First-principles data

## IrCaF6 (space group Fm-3m, No. 225)
r²SCAN results
electron effective mass mn* (density of states): 5.8 m0
Nc at 300 K: 3.5e+20 cm⁻³
ΔE to next CB (same spin): 2.86 eV
spin splitting between the conduction band edges: 2.66 eV
hole mass: 7.1 m0
mdh*: 12 m0

## Sc5TiIn2 (space group Amm2)
r²SCAN results
volume per atom: 22.4 A^3/atom

## YGa2Sn2 (space group Cmcm)
r²SCAN results
absorptive part of the interband relative permittivity at 0.5 eV: 159
absorptive part of the interband relative permittivity at 0.75 eV: 100
absorptive part of the interband relative permittivity at 1 eV: 67
absorptive part of the interband relative permittivity at 1.25 eV: 53
absorptive part of the interband relative permittivity at 1.5 eV: 42
absorptive part of the interband relative permittivity at 2 eV: 29

## Rh2LaAs2 (space group C2/m, No. 12)
r²SCAN results
minimum Rh–As interatomic distance: 2.44 Å
minimum La–As interatomic distance: 3.06 Å

## InZn10Ba3 (space group Immm, No. 71)
r²SCAN results
mean Bader charge on barium atoms: 1.15 e
mean Bader charge on zinc atoms: -0.31 e
mean Bader charge on indium atoms: -0.37 e

## C7H7NO6Zn (space group C2/c, No. 15)
r²SCAN+rVV10 results
minimum H–O interatomic distance: 0.98 Å
minimum H–C interatomic distance: 1.08 Å
minimum C–O interatomic distance: 1.25 Å
minimum N–C interatomic distance: 1.34 Å
dNN(C–C): 1.39 Å
minimum Zn–O interatomic distance: 2.03 Å

## SiS2 (silicon(IV) sulfide) (space group C2, No. 5)
r²SCAN with spin–orbit coupling results
spin-orbit-induced spin splitting in the valence band: 0.00 meV
spin splitting of the conduction band: 7 meV

## ZnAg6F12 (space group R-3, No. 148)
r²SCAN results
volume magnetization μ0M: 0.17 T
spin polarization at EF: -100 %

## Ir2RhBa4O10 (space group Cmc2_1, No. 36)
r²SCAN results
site-resolved magnetic moment (Rh): 0.07 Bohr magnetons

## HgGdKS3 (space group Cmcm, No. 63)
r²SCAN+rVV10 shifted to the HSE06 gap results
direct optical absorption onset E_onset at 1 μm⁻¹: 2.90 eV
calculated absorption threshold measured from the band-gap energy: 0.09 eV
direct optical absorption onset E_onset at 10 μm⁻¹: 3.65 eV
589 nm absorption coefficient due to k-conserving transitions: 0.00 per μm
ideal PCE at 0.5 μm absorber thickness (direct transitions only): 5.7 %

## Sc2SeS (space group R-3m, No. 166)
r²SCAN results
density of states at the Fermi level: 0.48 per eV per atom

## In2NpBr8 (space group C2/m)
r²SCAN+rVV10 results
E_above_hull: 159 meV per atom
E_coh: 3.17 eV per atom
mass density: 4.49 g/cm3
formation energy E_f calculated with spin–orbit coupling (SOC): -1.164 eV per atom

## La4Fe3Al16 (space group P4/mmm)
r²SCAN results
magnetic moment: 0.00 μB per atom

## Sn5Nb6Sc (space group R-3m, No. 166)
r²SCAN results
mean Bader charge on scandium atoms: 1.52 e
mean Bader charge on niobium atoms: 0.47 e
mean Bader charge on tin atoms: -0.86 e

## Fe2BaCsBr8 (space group P1, No. 1)
r²SCAN+U+rVV10 results
enthalpy of formation: -1.38 eV per atom

## Pt2NiRb2S4 (space group Fmmm, No. 69)
r²SCAN+rVV10 results
minimum Ni–S interatomic distance: 2.21 Å
minimum Pt–S interatomic distance: 2.35 Å
minimum Rb–S interatomic distance: 3.44 Å

## Be2KF5 (space group C2, No. 5)
r²SCAN results
ΔE(VB1–VB2): 0.04 eV

## CuCo2Nb (space group P4/mmm, No. 123)
r²SCAN results
volume-normalized absorption cross section of a small nanosphere in water (400–700 nm): 7.5 μm²/μm³
volume-normalized absorption cross section of a small nanosphere in water (700–1350 nm): 2.0 μm²/μm³

## Lu2Si2O7 (lutetium disilicate) (space group C2/m, No. 12)
r²SCAN shifted to the HSE06 gap results
direct optical absorption onset E_onset at 1 μm⁻¹: 7.09 eV
calculated absorption threshold measured from the band-gap energy: 0.55 eV
direct optical absorption onset E_onset at 10 μm⁻¹: 7.98 eV
589 nm absorption coefficient due to k-conserving transitions: 0.00 per μm
ideal PCE at 0.5 μm absorber thickness (direct transitions only): 0.0 %

## ZnHgMg2Se4 (space group I-42m, No. 121)
r²SCAN+rVV10 results
B/G: 3.01
speed of longitudinal sound waves: 3.95 km/s
transverse speed of sound: 1.89 km/s
average acoustic velocity: 2.13 km/s
characteristic Debye temperature Θ: 215 K
minimum lattice thermal conductivity κ_min: 0.49 W/(m K)

## GaRhNiMg (space group F-43m, No. 216)
r²SCAN results
enthalpy of formation: -0.51 eV per atom

## AmSi2 (americium disilicide) (space group I4_1/amd, No. 141)
r²SCAN results
volume per atom: 19.4 A^3/atom

## TlHI2 (space group P2_1/c, No. 14)
r²SCAN+rVV10 results
E_above_hull: 46 meV per atom
E_coh: 2.23 eV per atom
mass density: 5.57 g/cm3
formation energy E_f calculated with spin–orbit coupling (SOC): -0.279 eV per atom

## TbNiIn (space group P-62m)
r²SCAN results
volume per atom: 20.0 A^3/atom